DFT results

## Mg₃Zr₄ (P6₃/m, #176), (0001) face, 9.9 Å film
HSE03 results
computed Eg: 0.00 eV

## Ca₄PbTe₅ (I4/mmm, #139), (001) face, 15.8 Å film
HSE results
computed Eg: 1.74 eV

## Cu4AgPd2In3Sn2 (Cm)
GGA-PBEsol results
computed Eg: 0.00 eV

## Sb₃Se₈V (R3̄m, #166)
HSE06+D3(BJ) results
computed Eg: 0.00 eV

## Ni₇W₆ (R3̄m, #166), (101̄1) face, 12.1 Å film
r2SCAN+rVV10 results
computed Eg: 0.00 eV

## Ge₄Ir (Ccce, #68)
HSEsol results
computed Eg: 0.00 eV

## Ag₂Ba (P6/mmm, #191), (112̄0) face, 7.2 Å film
HSE results
computed Eg: 0.00 eV

## MnFeS3 (P21/m), (010) surface, 6.5 Å film
HSEsol results
computed Eg: 0.00 eV

## Al2Se5 (C2/m)
N12-SX results
computed Eg: 2.20 eV

## Cs₄SSe₄Te (Cm, #8)
GGA-PBEsol results
computed Eg: 0.84 eV

## FeMn₂Sn (F4̄3m, #216), (110) face, 8.4 Å film
HSE results
computed Eg: 0.00 eV

## IO₂Rb (Cmcm, #63)
r²SCAN results
computed Eg: 0.63 eV

## CaRuCuSi2, (100) film, about 8 Å thick, with Mg for the outermost Ca
HSE results
computed Eg: 0.00 eV

## Co₂GaGe₂ (P3̄m1, #164), (0001) face, 9.4 Å film
HSE results
computed Eg: 0.00 eV

## barium titanate (C2/m, #12), (100) face, 12.9 Å film
HISS results
computed Eg: 5.74 eV
observed: bulk BaTiO3 (P4mm): band gap 3.1 eV (bulk)

## TaCo4Ga3 (I4/mmm), (100) surface, 4.1 Å film
HSE results
computed Eg: 0.00 eV